Calculated properties

the gas-phase dissociation Pt(MeCp)Me2(NH2)⁻ (rearranged) → Pt(MeCp)Me2⁻ + NH2 was studied in ωB97M-V//ωB97X-D3(BJ) (remark: not checked against measurements), where its 0 K dissociation energy equals 1.48 eV. The band of the Hf-Cl stretch of Cl bonded to Hf (one mode per cell) at the reacting site after the step HfCl4 → HfCl3* + Cl* on clean Rh(111) surface (1.0 nm² cell) was studied in rev-vdW-DF2 (remark: the product may have lower forms), where its average length of the stretching bonds equals 2.339 angstrom. Within r²SCAN+rVV10, the reaction Ti-O + HF → Ti-F + H-O of one molecule with one Ti-O bond in amorphous phase of SrTiO₃ (at one 1.78 Å bond picked as typical, with the attacked Ti bonded to 4 O, and the leaving O to 1 Ti and 3 Sr at angles of 99°, 108° and 133° to the bond, before the molecule comes) (remark: a learned potential made the glass) is found to have a Bader charge on Ti at the site of attack of 2.15 e and a net atomic charge of the leaving O from Bader analysis of -1.27 e. platinum thermal ALD on Pt(111), precursor PtF₆, second reactant NH₃, third reactant H₂ (doses: 10 Pa for 2 s then 100 Pa for 10 s then 100 Pa for 10 s, with 5 s purges) was studied in a mean-field microkinetic model on rev-vdW-DF2 (worse than guessing on published processes) (remark: this model missed its lab check; saturation is unsure, as dense layers rebuild the surface; etching; that may be false, as this functional puts deposition too far uphill), where its net growth per cycle (GPC) of Pt at 400 °C equals -0.90 atoms/nm². an unsupported (011) nanosheet comprising 8 cationic layers of orthorhombic Pca21-Hf₀.₅Zr₀.₅O₂ (polar axis c, Hf and Zr in alternate planes, with 3 × (O replaced by NH) on each face per 37 Å² cell) was studied in LDA on r²SCAN+rVV10 geometries (remark: not checked against measurements; it may have no barrier to the lower form; sensitive to the arrangement of H; only metastable), where its E_vac at the face with positive polarisation charge referenced to E_vac at the face with negative polarisation charge equals -0.56 eV. Within r²SCAN molecular dynamics, one impact of a neutral 50 eV Ar atom on restructured amorphous Si₃N₄ with fluorine and NH (incident at 75° from the normal, on a line that passes 1.95 Å from F 0.4 Å below the top and 1.99 Å from H 0.7 Å above the top, slab at 0 K, depths below the host's highest atom, negative above it) (remark: one trajectory, not a mean; a learned potential made the glass) is found to have a projectile depth after 25.9 fs of -2.24 angstrom, a projectile depth after 30.1 fs of -2.08 angstrom, a projectile depth after 55.5 fs of -1.27 angstrom, a projectile depth after 76.8 fs of -0.79 angstrom, a projectile depth after 100.2 fs of -1.07 angstrom and a projectile depth after 127.9 fs of -1.63 angstrom. Within r²SCAN on HSE06 geometries, Ta_{Zr}-Sc_{Zr} in monoclinic zirconium oxide (space group P2₁/c, #14) (charge -1, spin 1/2, about C1 symmetry, nucleus: O with 1 Ta at 2.02 Å and 2 Zr at 2.09 to 2.15 Å, 2.02 Å from the atom with the most spin) (remark: in a test radical the isotropic part was over 25% off the all-electron value) is found to have an isotropic part of the ¹⁷O hyperfine tensor of 0.88 MHz and a ¹⁷O anisotropic HFCC A_aniso (A∥ = A_iso + 2A_aniso) of -2.19 MHz. Geᵢ in cubic titanium monocarbide (space group Fm3̄m, #225) was studied in PBEsol on r²SCAN geometries (remark: not checked against measurements; it pushes an atom of C off its site), where its solution energy of Ge relative to bulk Ge equals 5.80 eV. Within DD-PBE0 on HSE06 geometries, Hf_{Al} in wurtzite aluminium nitride (charge 0, spin 1/2, about Cs symmetry, nucleus: N with 3 Al at 1.87 to 1.90 Å and 1 Hf at 2.12 Å, 2.12 Å from the atom with the most spin) is found to have an isotropic ¹⁴N hfcc of 14.6 MHz, an axial part b of the ¹⁴N hyperfine interaction (A∥ = a_iso + 2b) of 1.36 MHz, a ¹⁴N NQCC of -0.81 MHz and a Voronoi spin population of the atom of 0.034 electrons. CH₂NH₂(ads) → CHNH₂(ads) + H(ads) on Al-terminated D023-ZrAl₃(110) was studied in optB88-vdW//rev-vdW-DF2 (remark: the same calculation in rev-vdW-DF2 missed its lab check), where its E_a from the adsorbed reactant equals 1.45 eV. Within rev-vdW-DF2, SiH₄ on NiSi(111) with mixed Ni/Si termination and a Me-amd precoverage of 1.9 per nm² (1.54 nm² cell, Me-amd: N,N'-dimethylacetamidinate) (remark: an adsorbed state may be short-lived; the search may have missed a lower arrangement of the layer) is found to have a length of the longest Si-H bond within the adsorbed species of 1.50 angstrom. Within DFT (r2SCAN), a Ga atom (bonded to 4 O; 3.78 Å from the defect) at interstitial H (charge -1; as H on metal; nearest metals In at 1.9 Å, Ga at 1.9 Å, Zn at 2.0 Å, Ga at 3.1 Å and Ga at 3.3 Å) in a-In–Ga–Zn–O with cation ratio In:Ga:Zn = 1:3:2 (remark: such values missed their lab check; a learned potential made the glass; usually not the lowest form at this charge) is found to have a nuclear quadrupole coupling constant C_Q of ⁷¹Ga of -22.7 MHz and an EFG asymmetry parameter η of 0.66.